Calculated properties

crystal	space group	system	functional	remark	result
Ni<sub>7</sub>Zn<sub>3</sub>	C2/m, no. 12	ferromagnetic (010) sheets with alternating magnetization	HSE06	doubtful: a label or description may not fit the structure that was computed	density of states within about 0.4 eV of the Fermi level 0.299 states/eV per atom; largest spin moment on one atom 0.986 μB
InGa<sub>2</sub>N<sub>2</sub>Sb	P3m1, no. 156	-	LDA	-	density of states within about 0.2 eV of the Fermi level 0.191 states/eV per atom
Cu3InO6	Cmmm	-	PBEsol	-	magnetic moment 0.08 μB/atom
SrHSeBr	P63mc	-	N12	-	bulk modulus 17 GPa
YRu2Hg3	P6/mmm	-	r²SCAN	-	volume 20.7 Å³/atom
AuAg	Pm-3m	-	r²SCAN	doubtful	mean Fermi velocity 12.10 10⁵ m/s
BaZnO<sub>2</sub>	P3<sub>1</sub>21, no. 152	uniaxial [0001] strain of -1%	rigid-ion Morse (force field)	-	energy relative to the unstrained cell 0.304 meV/atom; uniaxial stress, positive in tension -0.585 GPa
C<sub>14</sub>H<sub>12</sub>CoN<sub>2</sub>O<sub>10</sub>	P-1, no. 2	at 2 GPa	rVV10	-	largest spin moment on one atom 2.587 μB